compound  space group  method  result
Ag2 Cu1 P1 S4  I-4  HSE06  theoretical minimum direct band gap 2.48 eV; theoretical E_g^SOC 2.31 eV
Br8 Ca1 Pb1 Sr2  P2/m  r2SCAN+rVV10  n(Pb 6s) per atom summed over filled states 2.0; lead 6s band centre (filled states only, valence band top at zero) -6.27 eV; n(Pb 6p) per atom summed over filled states 1.3; n(Br 4p) per atom summed over filled states 5.7; bromine 4p band centre (filled states only, valence band top at zero) -1.51 eV
Eu1 In4 Ir1  Cmcm  r2SCAN  shear modulus 31.1 GPa; modulus of elasticity 81.1 GPa; Poisson's ratio ν 0.30; mass density 9.38 g/cm^3; bulk modulus B 68.2 GPa; universal elastic anisotropy index 0.68
Ca2 Cu4 La1 Si4  Immm  r2SCAN  interband ε_2 at 0.5 eV 41; interband ε_2 at 0.75 eV 27; interband ε_2 at 1 eV 25; interband ε_2 at 1.25 eV 19; interband ε_2 at 1.5 eV 14; interband ε_2 at 2 eV 11
In2 Nb1 Ti3  Cmmm  r2SCAN  ratio of absorption cross-section to particle volume for a small sphere suspended in water at wavelengths of 400 to 700 nm 13 μm²/μm³; ratio of absorption cross-section to particle volume for a small sphere suspended in water at wavelengths of 700 to 1350 nm 3.7 μm²/μm³
Ca1 Hf1 Ir2 Ta1  I-4m2  r2SCAN  mean atomic volume 21 Å³/atom
Ga1 Pt2 Sb1 Ti2  I-42d  r2SCAN  shear modulus 61.7 GPa; modulus of elasticity 163 GPa; Poisson's ratio ν 0.32; mass density 9.99 g/cm^3; bulk modulus B 153 GPa; universal elastic anisotropy index 0.31
Ba2 Cd1 P1 Sb1  P2_1/m  r2SCAN+rVV10  mean atomic volume 35 Å³/atom
Mn1 Nb3 O8  Cm  r2SCAN+U  shear modulus 48.7 GPa; modulus of elasticity 133 GPa; Poisson's ratio ν 0.37; mass density 4.65 g/cm^3; bulk modulus B 164 GPa; universal elastic anisotropy index 1.2
Ag2 Ba1 Mg3  P6/mmm  r2SCAN  theoretical band-gap energy 0.0 eV
Bi1 Sb2  C2/m  r2SCAN+rVV10  reflectance at 450 nm 59 %; reflectance at 550 nm 54 %; reflectance at 633 nm 54 %; reflectance at 650 nm 53 %
Ba2 Sn4 Y3  P2_1/c  r2SCAN  density of states at the Fermi energy 0.21 per eV per atom